r²SCAN+rVV10 gives a surface O atom (bonded to 2 Ta; 2.0 Å below the adsorbate-free surface's top heavy atom) beside the adsorbed product of the step O-H* + O-AlEt2* → (O)2AlEt* + C2H6 (earlier: AlEt3 monomer binds at O-H and loses Et as C2H6) on amorphous Ta2O5 with a surface OH density of 4.7 nm⁻² (adsorption density 0.79 nm⁻²) (remark: one small patch, and a learned potential made the glass; the surface is metastable, as it has a lower form; the product may have lower forms) an O–Ta bond length of 1.92 Å.